DFT results

According to ωB97M-V/SMD//B3LYP-D4, the aqueous cleavage of the Hf-O bond of Hf(OH)3-OSi(OH)3 (a cluster model of a silicate of Hf) by H3PO4 (3 further explicit waters, etchant at 1 mol/L, a path on which the metal first binds the new group) (remark: this method missed its lab check; the metal has fewer neighbors than in many solids, so may react far more easily than its film; the metal may hold too few waters; ωB97M-V's barriers on metals are below measured ones; forms with a further bridge, which can be much lower, were left out) has a gas-phase electronic part of the Gibbs energy barrier at 25 °C of -67.0 kJ/mol, a continuum solvation part of the Gibbs energy barrier at 25 °C of 135.0 kJ/mol, a zero-point part of the Gibbs energy barrier at 25 °C of -8.5 kJ/mol, a thermal enthalpy part of the Gibbs energy barrier at 25 °C of -3.4 kJ/mol and an entropic (-TΔS) part of the Gibbs energy barrier at 25 °C of 6.2 kJ/mol.
According to ωB97M-V/SMD//B3LYP-D4, the Ti-N bond-breaking reaction in wet etching of an oxidized titanium nitride surface (modeled as the cluster TiF₃-NH₂) by aqueous HF (3 further explicit waters, etchant at 1 mol/L, a path on which the metal first binds the new group) (remark: this method missed its lab check; the metal has fewer neighbors than in many solids, so may react far more easily than its film; the metal may hold too few waters; ωB97M-V's barriers on metals are below measured ones) has a gas-phase electronic part of the Gibbs energy barrier at 25 °C of 38.9 kJ/mol, a continuum solvation part of the Gibbs energy barrier at 25 °C of 28.6 kJ/mol, a zero-point part of the Gibbs energy barrier at 25 °C of -2.9 kJ/mol, a thermal enthalpy part of the Gibbs energy barrier at 25 °C of -0.1 kJ/mol and an entropic (-TΔS) part of the Gibbs energy barrier at 25 °C of -0.9 kJ/mol.
According to ωB97M-V/SMD//B3LYP-D4, the aqueous cleavage of the Si-N bond of SiF3-NHSiH3 (a cluster model of silicon nitride) by HF2⁻ with NH4⁺ (3 further explicit waters, etchant at 1 mol/L, its parts already together, associative path) (remark: this method missed its lab check; ωB97M-V's Si-N barriers are far below those from measured etch rates) has a gas-phase electronic part of the Gibbs energy barrier at 25 °C of 79.2 kJ/mol, a continuum solvation part of the Gibbs energy barrier at 25 °C of -38.1 kJ/mol, a zero-point part of the Gibbs energy barrier at 25 °C of -5.2 kJ/mol, a thermal enthalpy part of the Gibbs energy barrier at 25 °C of 0.6 kJ/mol and an entropic (-TΔS) part of the Gibbs energy barrier at 25 °C of -2.9 kJ/mol.
At the ωB97M-V/SMD//B3LYP-D4 level, the aqueous-phase reaction of OH⁻ with GeH₂(GeH₃)-GeH₃ (Ge cluster model) that breaks the Ge-Ge bond (1 further explicit water, etchant at 1 mol/L, direct path with no adduct) (remark: this method missed its lab check; with so few waters the barrier may be far off; ωB97M-V's barriers for Ge and SiGe are far above those from measured etch rates) shows a gas-phase electronic part of the Gibbs energy barrier at 25 °C of -66.9 kJ/mol, a continuum solvation part of the Gibbs energy barrier at 25 °C of 124.8 kJ/mol, a zero-point part of the Gibbs energy barrier at 25 °C of -6.3 kJ/mol, a thermal enthalpy part of the Gibbs energy barrier at 25 °C of 1.1 kJ/mol and an entropic (-TΔS) part of the Gibbs energy barrier at 25 °C of 38.6 kJ/mol.
According to ωB97M-V/SMD//B3LYP-D4, the reaction Ge(GeH₃)(OH)₂-GeH₃ + H2O (Ge-Ge cleavage, aqueous, Ge cluster model) (1 further explicit water, in pure water, direct path with no adduct) (remark: this method missed its lab check; ωB97M-V's barriers for Ge and SiGe are far above those from measured etch rates) has a gas-phase electronic part of the Gibbs energy barrier at 25 °C of 127.4 kJ/mol, a continuum solvation part of the Gibbs energy barrier at 25 °C of -13.9 kJ/mol, a zero-point part of the Gibbs energy barrier at 25 °C of 2.3 kJ/mol, a thermal enthalpy part of the Gibbs energy barrier at 25 °C of -1.9 kJ/mol and an entropic (-TΔS) part of the Gibbs energy barrier at 25 °C of 39.3 kJ/mol.
According to ωB97M-V/SMD//B3LYP-D4, the aqueous cleavage of the Ge-Ge bond of GeH2-Ge on an edge of a ten-atom cage cut from germanium and capped with H, as on a (100) face (a cluster model of germanium) by HF (3 further explicit waters, etchant at 1 mol/L, direct path with no adduct) (remark: this method missed its lab check; ωB97M-V's barriers for Ge and SiGe are far above those from measured etch rates) has a gas-phase electronic part of the Gibbs energy barrier at 25 °C of 129.4 kJ/mol, a continuum solvation part of the Gibbs energy barrier at 25 °C of -9.5 kJ/mol, a zero-point part of the Gibbs energy barrier at 25 °C of -7.5 kJ/mol, a thermal enthalpy part of the Gibbs energy barrier at 25 °C of 2.6 kJ/mol and an entropic (-TΔS) part of the Gibbs energy barrier at 25 °C of 48.4 kJ/mol.
According to ωB97M-V/SMD//B3LYP-D4, the aqueous cleavage of the Ti-N bond of Ti(OH)3-NHTi(OH)3 (a cluster model of the oxidised surface of a nitride of Ti) by NH2OH (by its O) (3 further explicit waters, etchant at 1 mol/L, a path on which the metal first binds the new group) (remark: this method missed its lab check; rough, as its top isn't a saddle; the metal has fewer neighbors than in many solids, so may react far more easily than its film; the metal may hold too few waters; ωB97M-V's barriers on metals are below measured ones; forms with a further bridge, which can be much lower, were left out) has a gas-phase electronic part of the Gibbs energy barrier at 25 °C of 59.4 kJ/mol, a continuum solvation part of the Gibbs energy barrier at 25 °C of -34.7 kJ/mol, a zero-point part of the Gibbs energy barrier at 25 °C of -7.4 kJ/mol, a thermal enthalpy part of the Gibbs energy barrier at 25 °C of -1.4 kJ/mol and an entropic (-TΔS) part of the Gibbs energy barrier at 25 °C of 2.6 kJ/mol.
At the ωB97M-V/SMD//B3LYP-D4 level, the oxidation of the Ge–Si bond in the SiGe cluster model GeH₃-SiH₃ by H₂SO₅ in aqueous solution (3 further explicit waters, etchant at 1 mol/L, its parts already together, one-step oxidation) (remark: this method missed its lab check; ωB97M-V's barriers for Ge and SiGe are far above those from measured etch rates) shows a gas-phase electronic part of the Gibbs energy barrier at 25 °C of 191.0 kJ/mol, a continuum solvation part of the Gibbs energy barrier at 25 °C of -101.0 kJ/mol, a zero-point part of the Gibbs energy barrier at 25 °C of -5.8 kJ/mol, a thermal enthalpy part of the Gibbs energy barrier at 25 °C of 1.0 kJ/mol and an entropic (-TΔS) part of the Gibbs energy barrier at 25 °C of 46.3 kJ/mol.
At the ωB97M-V/SMD//B3LYP-D4 level, the breaking of the Al-N bond in a cluster model of AlN, AlF₂(H₂O)-NHAl(OH)₂(H₂O), on reaction with H₃PO₄ in the aqueous phase (3 further explicit waters, etchant at 1 mol/L, a path on which the metal first binds the new group) (remark: this method missed its lab check; rough, as its top isn't a saddle; the metal has fewer neighbors than in many solids, so may react far more easily than its film; the metal may hold too few waters; ωB97M-V's barriers on metals are below measured ones; forms with a further bridge, which can be much lower, were left out) shows a gas-phase electronic part of the Gibbs energy barrier at 25 °C of 85.4 kJ/mol, a continuum solvation part of the Gibbs energy barrier at 25 °C of -9.4 kJ/mol, a zero-point part of the Gibbs energy barrier at 25 °C of -14.1 kJ/mol, a thermal enthalpy part of the Gibbs energy barrier at 25 °C of 3.6 kJ/mol and an entropic (-TΔS) part of the Gibbs energy barrier at 25 °C of -9.7 kJ/mol.
At the ωB97M-V/SMD//B3LYP-D4 level, Ge–O bond cleavage by aqueous F⁻ in Ge(OH)₃-OSiH₃ (a cluster model of SiGe oxide) (1 further explicit water, etchant at 1 mol/L, associative path) (remark: this method missed its lab check; with so few waters the barrier may be far off) shows a gas-phase electronic part of the Gibbs energy barrier at 25 °C of 24.8 kJ/mol, a continuum solvation part of the Gibbs energy barrier at 25 °C of 35.4 kJ/mol, a zero-point part of the Gibbs energy barrier at 25 °C of -1.3 kJ/mol, a thermal enthalpy part of the Gibbs energy barrier at 25 °C of -3.7 kJ/mol and an entropic (-TΔS) part of the Gibbs energy barrier at 25 °C of 5.9 kJ/mol.
According to ωB97M-V/SMD//B3LYP-D4, the aqueous oxidation of the Ge-Ge bond of Ge(OH)2F-GeH3 (a cluster model of germanium) by HO2⁻ (3 further explicit waters, etchant at 1 mol/L, multistep oxidation) (remark: this method missed its lab check; probably too high, as this functional overestimates saddles with a long O-O bond; ωB97M-V's barriers for Ge and SiGe are far above those from measured etch rates) has a gas-phase electronic part of the Gibbs energy barrier at 25 °C of 96.8 kJ/mol, a continuum solvation part of the Gibbs energy barrier at 25 °C of -4.7 kJ/mol, a zero-point part of the Gibbs energy barrier at 25 °C of -7.9 kJ/mol, a thermal enthalpy part of the Gibbs energy barrier at 25 °C of 0.8 kJ/mol and an entropic (-TΔS) part of the Gibbs energy barrier at 25 °C of -2.6 kJ/mol.
According to ωB97M-V/SMD//B3LYP-D4, the aqueous cleavage of the Si-O bond of Si(OH)3-OH by water (helped by H2PO4⁻) (3 further explicit waters, etchant at 1 mol/L, associative path) (remark: this method missed its lab check) has a gas-phase electronic part of the Gibbs energy barrier at 25 °C of -66.4 kJ/mol, a continuum solvation part of the Gibbs energy barrier at 25 °C of 65.7 kJ/mol, a zero-point part of the Gibbs energy barrier at 25 °C of 5.4 kJ/mol, a thermal enthalpy part of the Gibbs energy barrier at 25 °C of -3.9 kJ/mol and an entropic (-TΔS) part of the Gibbs energy barrier at 25 °C of 58.6 kJ/mol.
At the ωB97M-V/SMD//B3LYP-D4 level, the aqueous cleavage of the Hf-O bond of Hf(OH)3-OTi(OH)3 (a cluster model of doped or mixed HfO2) by acid hydrolysis with H3O⁺ (3 further explicit waters, etchant at 1 mol/L, hydrolysis) (remark: this method missed its lab check; the metal has fewer neighbors than in many solids, so may react far more easily than its film; the metal may hold too few waters; ωB97M-V's barriers on metals are below measured ones; forms with a further bridge, which can be much lower, were left out) shows a gas-phase electronic part of the Gibbs energy barrier at 25 °C of 105.6 kJ/mol, a continuum solvation part of the Gibbs energy barrier at 25 °C of -53.3 kJ/mol, a zero-point part of the Gibbs energy barrier at 25 °C of 2.5 kJ/mol, a thermal enthalpy part of the Gibbs energy barrier at 25 °C of -4.4 kJ/mol and an entropic (-TΔS) part of the Gibbs energy barrier at 25 °C of 11.1 kJ/mol.
According to ωB97M-V/SMD//B3LYP-D4, the splitting of the Ge-Ge bond by HF under aqueous conditions in the Ge(GeH₃)(OH)F-GeH₃ cluster representing germanium (3 further explicit waters, etchant at 1 mol/L, associative path) (remark: this method missed its lab check; ωB97M-V's barriers for Ge and SiGe are far above those from measured etch rates) has a gas-phase electronic part of the Gibbs energy barrier at 25 °C of 101.6 kJ/mol, a continuum solvation part of the Gibbs energy barrier at 25 °C of -17.2 kJ/mol, a zero-point part of the Gibbs energy barrier at 25 °C of 3.3 kJ/mol, a thermal enthalpy part of the Gibbs energy barrier at 25 °C of 0.1 kJ/mol and an entropic (-TΔS) part of the Gibbs energy barrier at 25 °C of 50.7 kJ/mol.
According to ωB97M-V/SMD//B3LYP-D4, the oxidation of the Ge–Si bond in the SiGe cluster model GeH(OH)₂-SiH₃ by H₂O₂ in aqueous solution (3 further explicit waters, etchant at 1 mol/L, multistep oxidation) (remark: this method missed its lab check; ωB97M-V's barriers for Ge and SiGe are far above those from measured etch rates) has a gas-phase electronic part of the Gibbs energy barrier at 25 °C of -38.7 kJ/mol, a continuum solvation part of the Gibbs energy barrier at 25 °C of 63.4 kJ/mol, a zero-point part of the Gibbs energy barrier at 25 °C of 0.5 kJ/mol and a thermal enthalpy part of the Gibbs energy barrier at 25 °C of -4.0 kJ/mol.
At the ωB97M-V/SMD//B3LYP-D4 level, Sc–O bond cleavage in ScF₂(H₂O)-OSc(OH)₂(H₂O) (a cluster model of Sc₂O₃) by OH⁻ in aqueous solution (3 further explicit waters, etchant at 1 mol/L, hydrolysis) (remark: this method missed its lab check; the metal has fewer neighbors than in many solids, so may react far more easily than its film; the metal may hold too few waters; ωB97M-V's barriers on metals are below measured ones; forms with a further bridge, which can be much lower, were left out) shows a gas-phase electronic part of the Gibbs energy barrier at 25 °C of 70.5 kJ/mol, a continuum solvation part of the Gibbs energy barrier at 25 °C of -13.2 kJ/mol, a zero-point part of the Gibbs energy barrier at 25 °C of -16.3 kJ/mol, a thermal enthalpy part of the Gibbs energy barrier at 25 °C of 1.7 kJ/mol and an entropic (-TΔS) part of the Gibbs energy barrier at 25 °C of -4.2 kJ/mol.
At the ωB97M-V/SMD//B3LYP-D4 level, the aqueous cleavage of the Si-O bond of Si(OSiH3)3-OH (a cluster model of SiO2) by OH⁻ with N(CH3)4⁺ (3 further explicit waters, etchant at 1 mol/L, its parts already together, associative path) (remark: this method missed its lab check) shows a gas-phase electronic part of the Gibbs energy barrier at 25 °C of 80.2 kJ/mol, a continuum solvation part of the Gibbs energy barrier at 25 °C of -28.9 kJ/mol, a zero-point part of the Gibbs energy barrier at 25 °C of 2.0 kJ/mol, a thermal enthalpy part of the Gibbs energy barrier at 25 °C of -6.7 kJ/mol and an entropic (-TΔS) part of the Gibbs energy barrier at 25 °C of 18.0 kJ/mol.
At the ωB97M-V/SMD//B3LYP-D4 level, the rupture of the Si–Si bond in SiH(OH)₂-SiH₃ (a cluster representing silicon) by hydrolysis in aqueous medium with NH₃ as promoter (3 further explicit waters, etchant at 1 mol/L, associative path) (remark: this method missed its lab check) shows a gas-phase electronic part of the Gibbs energy barrier at 25 °C of -53.7 kJ/mol, a continuum solvation part of the Gibbs energy barrier at 25 °C of 38.3 kJ/mol, a zero-point part of the Gibbs energy barrier at 25 °C of 14.3 kJ/mol, a thermal enthalpy part of the Gibbs energy barrier at 25 °C of -2.7 kJ/mol and an entropic (-TΔS) part of the Gibbs energy barrier at 25 °C of 57.8 kJ/mol.
According to ωB97M-V/SMD//B3LYP-D4, the aqueous cleavage of the Si-O bond of Si(OH)3-OAs(OH)2 (a cluster model of arsenic-doped oxide) by two HF (3 further explicit waters, etchant at 1 mol/L, its parts already together, associative path) (remark: this method missed its lab check) has a gas-phase electronic part of the Gibbs energy barrier at 25 °C of -32.7 kJ/mol, a continuum solvation part of the Gibbs energy barrier at 25 °C of 17.1 kJ/mol, a zero-point part of the Gibbs energy barrier at 25 °C of 12.9 kJ/mol, a thermal enthalpy part of the Gibbs energy barrier at 25 °C of -2.2 kJ/mol and an entropic (-TΔS) part of the Gibbs energy barrier at 25 °C of 59.5 kJ/mol.
At the ωB97M-V/SMD//B3LYP-D4 level, the aqueous cleavage of the Si-O bond of SiF-O at a corner of the cage Si4O6, whose other corners bear H (a cluster model of SiO2) by water (helped by H3PO4) (3 further explicit waters, etchant at 1 mol/L, associative path) (remark: this method missed its lab check) shows a gas-phase electronic part of the Gibbs energy barrier at 25 °C of -11.8 kJ/mol, a continuum solvation part of the Gibbs energy barrier at 25 °C of -7.2 kJ/mol, a zero-point part of the Gibbs energy barrier at 25 °C of -0.9 kJ/mol, a thermal enthalpy part of the Gibbs energy barrier at 25 °C of -2.2 kJ/mol and an entropic (-TΔS) part of the Gibbs energy barrier at 25 °C of 62.6 kJ/mol.
At the ωB97M-V/SMD//B3LYP-D4 level, the aqueous oxidation of the Si-Si bond of Si(OH)3-SiH2PH2 (a cluster model of phosphorus-doped silicon) by H2O2 (3 further explicit waters, etchant at 1 mol/L, multistep oxidation) (remark: this method missed its lab check) shows a gas-phase electronic part of the Gibbs energy barrier at 25 °C of -38.8 kJ/mol, a continuum solvation part of the Gibbs energy barrier at 25 °C of 83.7 kJ/mol, a zero-point part of the Gibbs energy barrier at 25 °C of 3.8 kJ/mol, a thermal enthalpy part of the Gibbs energy barrier at 25 °C of -3.6 kJ/mol and an entropic (-TΔS) part of the Gibbs energy barrier at 25 °C of 59.4 kJ/mol.
At the ωB97M-V/SMD//B3LYP-D4 level, the aqueous cleavage of the In-O bond of In(OH)2(H2O)-OSn(OH)3 (a cluster model of an oxide of In, Ga, Zn or Sn, such as IGZO or ITO) by F⁻ (3 further explicit waters, etchant at 1 mol/L, a path on which the metal first binds the new group) (remark: this method missed its lab check; the metal has fewer neighbors than in many solids, so may react far more easily than its film; the metal may hold too few waters; ωB97M-V's barriers on metals are below measured ones; forms with a further bridge, which can be much lower, were left out) shows a gas-phase electronic part of the Gibbs energy barrier at 25 °C of -11.2 kJ/mol, a continuum solvation part of the Gibbs energy barrier at 25 °C of 49.0 kJ/mol, a zero-point part of the Gibbs energy barrier at 25 °C of -0.3 kJ/mol, a thermal enthalpy part of the Gibbs energy barrier at 25 °C of -4.0 kJ/mol and an entropic (-TΔS) part of the Gibbs energy barrier at 25 °C of 8.3 kJ/mol.
According to ωB97M-V/SMD//B3LYP-D4, the Ge-N bond-breaking reaction in wet etching of an oxidized germanium nitride surface (modeled as the cluster GeF₃-NHGe(OH)₃) by aqueous H₃PO₄ (3 further explicit waters, etchant at 1 mol/L, associative path) (remark: this method missed its lab check) has a gas-phase electronic part of the Gibbs energy barrier at 25 °C of 96.4 kJ/mol, a continuum solvation part of the Gibbs energy barrier at 25 °C of -31.6 kJ/mol, a zero-point part of the Gibbs energy barrier at 25 °C of -1.8 kJ/mol, a thermal enthalpy part of the Gibbs energy barrier at 25 °C of 0.7 kJ/mol and an entropic (-TΔS) part of the Gibbs energy barrier at 25 °C of -2.5 kJ/mol.
According to ωB97M-V/SMD//B3LYP-D4, Si–O bond cleavage in SiF₃-OSi(OH)₃ (a cluster model of SiO₂) by OH⁻ in aqueous solution (1 further explicit water, etchant at 1 mol/L, associative path) (remark: this method missed its lab check; with so few waters the barrier may be far off) has a gas-phase electronic part of the Gibbs energy barrier at 25 °C of 96.3 kJ/mol, a continuum solvation part of the Gibbs energy barrier at 25 °C of -3.3 kJ/mol, a zero-point part of the Gibbs energy barrier at 25 °C of -9.2 kJ/mol, a thermal enthalpy part of the Gibbs energy barrier at 25 °C of -3.5 kJ/mol and an entropic (-TΔS) part of the Gibbs energy barrier at 25 °C of 8.3 kJ/mol.
According to ωB97M-V/SMD//B3LYP-D4, the aqueous cleavage of the Si-Ge bond of SiH3-GeH3 (a cluster model of SiGe) by HF2⁻ with NH4⁺ (3 further explicit waters, etchant at 1 mol/L, its parts already together, associative path) (remark: this method missed its lab check; rough, as its top isn't a saddle; ωB97M-V's barriers for Ge and SiGe are far above those from measured etch rates) has a gas-phase electronic part of the Gibbs energy barrier at 25 °C of 91.3 kJ/mol, a continuum solvation part of the Gibbs energy barrier at 25 °C of -54.1 kJ/mol, a zero-point part of the Gibbs energy barrier at 25 °C of 2.2 kJ/mol, a thermal enthalpy part of the Gibbs energy barrier at 25 °C of 2.5 kJ/mol and an entropic (-TΔS) part of the Gibbs energy barrier at 25 °C of 39.3 kJ/mol.
At the ωB97M-V/SMD//B3LYP-D4 level, Si–O bond cleavage in SiF₃-OSi(OH)F₂ (a cluster model of SiO₂) by HF₂⁻ in aqueous solution (3 further explicit waters, etchant at 1 mol/L, associative path) (remark: this method missed its lab check) shows a gas-phase electronic part of the Gibbs energy barrier at 25 °C of 16.9 kJ/mol, a continuum solvation part of the Gibbs energy barrier at 25 °C of 20.6 kJ/mol, a zero-point part of the Gibbs energy barrier at 25 °C of -11.5 kJ/mol, a thermal enthalpy part of the Gibbs energy barrier at 25 °C of 0.7 kJ/mol and an entropic (-TΔS) part of the Gibbs energy barrier at 25 °C of -1.2 kJ/mol.
According to ωB97M-V/SMD//B3LYP-D4, Ti–O bond cleavage in Ti(OH)₃-OTi(OH)₃ (a cluster model of TiO₂) by OH⁻ in aqueous solution (6 further explicit waters, etchant at 1 mol/L, hydrolysis) (remark: this method missed its lab check; the metal has fewer neighbors than in many solids, so may react far more easily than its film; the metal may hold too few waters; ωB97M-V's barriers on metals are below measured ones; forms with a further bridge, which can be much lower, were left out) has a gas-phase electronic part of the Gibbs energy barrier at 25 °C of 39.1 kJ/mol, a continuum solvation part of the Gibbs energy barrier at 25 °C of -3.6 kJ/mol, a zero-point part of the Gibbs energy barrier at 25 °C of -2.9 kJ/mol, a thermal enthalpy part of the Gibbs energy barrier at 25 °C of -2.3 kJ/mol and an entropic (-TΔS) part of the Gibbs energy barrier at 25 °C of 6.3 kJ/mol.
At the ωB97M-V/SMD//B3LYP-D4 level, the silicon nitride wet-etch step in which aqueous H₃O⁺ breaks the Si-N bond of the model cluster SiF₃-NHSi(OH)₃ by acid hydrolysis (3 further explicit waters, etchant at 1 mol/L, associative path) (remark: this method missed its lab check; ωB97M-V's Si-N barriers are far below those from measured etch rates) shows a gas-phase electronic part of the Gibbs energy barrier at 25 °C of 25.3 kJ/mol, a continuum solvation part of the Gibbs energy barrier at 25 °C of -46.5 kJ/mol, a zero-point part of the Gibbs energy barrier at 25 °C of 12.2 kJ/mol, a thermal enthalpy part of the Gibbs energy barrier at 25 °C of -10.5 kJ/mol and an entropic (-TΔS) part of the Gibbs energy barrier at 25 °C of 77.3 kJ/mol.
According to ωB97M-V/SMD//B3LYP-D4, the SiH₃-SiH₃/OH⁻ etch reaction (silicon cluster model, Si-Si bond breaking, aqueous) (2 further explicit waters, etchant at 1 mol/L, associative path) (remark: this method missed its lab check) has a gas-phase electronic part of the Gibbs energy barrier at 25 °C of -80.2 kJ/mol, a continuum solvation part of the Gibbs energy barrier at 25 °C of 65.8 kJ/mol, a zero-point part of the Gibbs energy barrier at 25 °C of 8.6 kJ/mol, a thermal enthalpy part of the Gibbs energy barrier at 25 °C of -0.1 kJ/mol and an entropic (-TΔS) part of the Gibbs energy barrier at 25 °C of 43.4 kJ/mol.
At the ωB97M-V/SMD//B3LYP-D4 level, H₂O₂/F⁻-mediated oxidation of the Ge-Ge bond of GeH(OH)₂-GeH₃ (cluster model for Ge) in water (3 further explicit waters, etchant at 1 mol/L, its parts already together, multistep oxidation) (remark: this method missed its lab check; ωB97M-V's barriers for Ge and SiGe are far above those from measured etch rates) shows a gas-phase electronic part of the Gibbs energy barrier at 25 °C of -13.4 kJ/mol, a continuum solvation part of the Gibbs energy barrier at 25 °C of 89.2 kJ/mol, a zero-point part of the Gibbs energy barrier at 25 °C of -1.4 kJ/mol, a thermal enthalpy part of the Gibbs energy barrier at 25 °C of -0.6 kJ/mol and an entropic (-TΔS) part of the Gibbs energy barrier at 25 °C of 54.6 kJ/mol.
At the ωB97M-V/SMD//B3LYP-D4 level, the aqueous cleavage of the Si-Si bond of SiHF-Si on an edge of a ten-atom cage cut from silicon and capped with H, as on a (100) face (a cluster model of silicon) by acid hydrolysis with H3O⁺ (3 further explicit waters, etchant at 1 mol/L, associative path) (remark: this method missed its lab check; probably too high, as the hydronium must stay beside the bond) shows a gas-phase electronic part of the Gibbs energy barrier at 25 °C of 275.7 kJ/mol, a continuum solvation part of the Gibbs energy barrier at 25 °C of -202.3 kJ/mol, a zero-point part of the Gibbs energy barrier at 25 °C of 13.6 kJ/mol, a thermal enthalpy part of the Gibbs energy barrier at 25 °C of -6.1 kJ/mol and an entropic (-TΔS) part of the Gibbs energy barrier at 25 °C of 66.4 kJ/mol.
At the ωB97M-V/SMD//B3LYP-D4 level, the aqueous cleavage of the Si-O bond of Si(C2H5)(CH3)2-OSiH3 (a cluster model of a silylated oxide or low-k film) by HF2⁻ (3 further explicit waters, etchant at 1 mol/L, associative path) (remark: this method missed its lab check) shows a gas-phase electronic part of the Gibbs energy barrier at 25 °C of -30.1 kJ/mol, a continuum solvation part of the Gibbs energy barrier at 25 °C of 51.6 kJ/mol, a zero-point part of the Gibbs energy barrier at 25 °C of 11.1 kJ/mol, a thermal enthalpy part of the Gibbs energy barrier at 25 °C of 0.7 kJ/mol and an entropic (-TΔS) part of the Gibbs energy barrier at 25 °C of 52.8 kJ/mol.